First-principles data

## amorphous phase of In-Ga-Zn-O with 1:3:2 cation stoichiometry, O atom (bonded to 1 In and 2 Ga; 3.80 Å from the defect) at interstitial H (charge -1; as H on metal; nearest metals Zn at 1.6 Å, Ga at 2.2 Å, Zn at 2.7 Å, Ga at 2.9 Å and In at 3.0 Å)
DFT (r2SCAN) results
remark: such values missed their lab check; a learned potential made the glass; usually not the lowest form at this charge
¹⁷O C_Q: 4.96 MHz
quadrupolar asymmetry parameter η_Q: 0.58

## low-density amorphous InGaZnO₄ (4.75 g/cm³), O atom (bonded to 1 In, 1 Ga and 2 Zn at 1.93 to 2.16 Å), quenched, defect-free, sample ID 5
HSE06 on r2SCAN geometries results
remark: such values missed their lab check; a learned potential made the glass
¹⁷O C_Q: -2.81 MHz

## amorphous phase of In-Ga-Zn-O with 3:1:2 cation stoichiometry, O atom (bonded to 1 In, 2 Ga and 1 Zn; 2.69 Å from the defect) at interstitial H (charge -1; as H on metal; nearest metals Zn at 1.7 Å, In at 1.9 Å, In at 2.8 Å, Zn at 3.0 Å and Zn at 3.2 Å)
HSE06 on r2SCAN geometries results
remark: such values missed their lab check; a learned potential made the glass; usually not the lowest form at this charge; includes a lasting rearrangement of the glass
¹⁷O C_Q: -3.44 MHz

## amorphous phase of In-Ga-Zn-O with 1:1:2 cation stoichiometry, O atom (bonded to 1 Ga and 3 Zn; 2.96 Å from the defect) at interstitial H (charge +1; as a hydroxyl; nearest metals In at 2.5 Å, In at 2.6 Å, Zn at 2.7 Å, In at 2.8 Å and Zn at 2.8 Å)
HSE06 on r2SCAN geometries results
remark: such values missed their lab check; a learned potential made the glass
¹⁷O C_Q: 2.15 MHz

## amorphous In-Ga-Zn oxide (In:Ga:Zn = 4:2:3), O atom (bonded to 1 In, 1 Ga and 1 Zn; 2.93 Å from the defect) at an O vacancy holding one H (charge -1; as H on metal; the missing O was bonded to 1 In, 1 Ga and 1 Zn; nearest metals Zn at 1.8 Å, In at 1.8 Å, In at 2.8 Å, In at 2.9 Å and Ga at 3.1 Å)
HSE06 on r2SCAN geometries results
remark: such values missed their lab check; a learned potential made the glass; metals trap two of the electrons, and in HSE06 such forms are almost never as stable as charge +1
¹⁷O C_Q: 6.14 MHz

## amorphous In-Zn oxide (In:Zn = 5:1), O atom (bonded to 3 In and 1 Zn; 2.85 Å from the defect) at an O vacancy holding two H (charge 0; as two H on metals; the missing O was bonded to 4 In and 1 Zn; nearest metals Zn at 1.7 Å, In at 2.4 Å, In at 2.6 Å, In at 2.7 Å and In at 2.7 Å)
LAK on r2SCAN geometries results
remark: such values missed their lab check; a learned potential made the glass; the sign means little, as η is near 1
¹⁷O C_Q: 1.99 MHz

## amorphous Ga₂O₃, O atom (bonded to 3 Ga; 3.73 Å from the defect) at interstitial H (charge +1; as a hydroxyl; nearest metals Ga at 2.3 Å, Ga at 2.4 Å, Ga at 2.4 Å, Ga at 2.8 Å and Ga at 3.0 Å)
LAK on r2SCAN geometries results
remark: such values missed their lab check; a learned potential made the glass
¹⁷O C_Q: 3.85 MHz

## amorphous phase of In-Ga-Zn-O with 2:1:1 cation stoichiometry, O atom (bonded to 2 In and 1 Ga; 2.78 Å from the defect) at interstitial H (charge -1; as a hydroxyl; nearest metals In at 2.8 Å, In at 2.8 Å, In at 2.9 Å, In at 3.0 Å and In at 3.1 Å)
LAK on r2SCAN geometries results
remark: such values missed their lab check; a learned potential made the glass; it may ionize in a larger cell; metals trap two of the electrons, and in HSE06 such forms are almost never as stable as charge +1; includes a lasting rearrangement of the glass
¹⁷O C_Q: 4.98 MHz

## amorphous phase of In-Ga-Zn-O with 2:2:1 cation stoichiometry, O atom (bonded to 2 In and 2 Ga at 1.92 to 2.28 Å), quenched, defect-free, sample ID 4
r2SCAN with semicore states results
remark: such values missed their lab check; a learned potential made the glass; the sign means little, as η is near 1
¹⁷O C_Q: 2.40 MHz

## a-InGaO (In:Ga = 1:2), O atom (bonded to 2 In and 2 Ga; 3.51 Å from the defect) at interstitial H (charge -1; as a hydroxyl; nearest metals In at 2.4 Å, In at 2.7 Å, In at 2.7 Å, In at 2.8 Å and In at 3.0 Å)
HSE06 on r2SCAN geometries results
remark: such values missed their lab check; a learned potential made the glass; it may ionize in a larger cell; metals trap two of the electrons, and in HSE06 such forms are almost never as stable as charge +1; includes a lasting rearrangement of the glass
¹⁷O C_Q: 1.69 MHz

## amorphous In-Zn oxide (In:Zn = 1:3), O atom (bonded to 1 In and 3 Zn at 1.97 to 2.24 Å), defect-free, quenched sample 4
LAK on r2SCAN geometries results
remark: such values missed their lab check; a learned potential made the glass
¹⁷O C_Q: 2.28 MHz

## a-InZnO (In:Zn = 1:1), O atom (bonded to 4 In; 3.01 Å from the defect) at an O vacancy holding one H (charge -1; as H on metal; the missing O was bonded to 3 In and 1 Zn; nearest metals In at 1.7 Å, In at 2.3 Å, In at 2.5 Å, In at 2.5 Å and Zn at 3.5 Å)
DFT (r2SCAN) results
remark: such values missed their lab check; a learned potential made the glass; it may ionize in a larger cell; metals trap two of the electrons, and in HSE06 such forms are almost never as stable as charge +1
¹⁷O C_Q: 1.71 MHz
quadrupolar asymmetry parameter η_Q: 0.64

## a-InZnO (In:Zn = 1:5), O atom (bonded to 4 Zn; 3.41 Å from the defect) at an O vacancy holding two H (charge +2; as one H on metal and a hydroxyl; the missing O was bonded to 3 In; nearest metals In at 2.1 Å, In at 2.2 Å, In at 2.9 Å, Zn at 3.5 Å and In at 3.6 Å)
DFT (r2SCAN) results
remark: such values missed their lab check; a learned potential made the glass
¹⁷O C_Q: -1.29 MHz
quadrupolar asymmetry parameter η_Q: 0.59

## amorphous phase of In-Ga-Zn-O with 5:1:6 cation stoichiometry, O atom (of a hydroxyl; neighbours Zn at 2.03 Å (which has 4 O), Ga at 2.08 Å (5 O), In at 2.51 Å (5 O); H at 0.978 Å; 0.98 Å from the defect) at interstitial H (charge -1; as a hydroxyl; nearest metals Zn at 2.4 Å, Ga at 2.5 Å, Zn at 2.6 Å, In at 2.8 Å and In at 3.0 Å)
LAK on r2SCAN geometries results
remark: such values missed their lab check; a learned potential made the glass; it may ionize in a larger cell; metals trap two of the electrons, and in HSE06 such forms are almost never as stable as charge +1
¹⁷O C_Q: -6.54 MHz
quadrupolar asymmetry parameter η_Q: 0.36

## amorphous In-Ga-Zn oxide (In:Ga:Zn = 5:1:3), O atom (bonded to 4 In; 3.46 Å from the defect) at an O vacancy (charge 0; the missing O was bonded to 2 In, 1 Ga and 1 Zn; nearest metals Ga at 1.8 Å, In at 2.1 Å, In at 2.1 Å, Zn at 2.5 Å and Ga at 3.5 Å)
LAK on r2SCAN geometries results
remark: such values missed their lab check; a learned potential made the glass
¹⁷O C_Q: -2.17 MHz

## a-GaZnO (Ga:Zn = 5:1), O atom (bonded to 3 Ga; 3.56 Å from the defect) at an O vacancy (charge +2; the missing O was bonded to 4 Ga; nearest metals Ga at 1.9 Å, Ga at 2.1 Å, Ga at 2.2 Å, Ga at 2.4 Å and Ga at 3.6 Å)
HSE06 on r2SCAN geometries results
remark: such values missed their lab check; a learned potential made the glass
¹⁷O C_Q: 5.50 MHz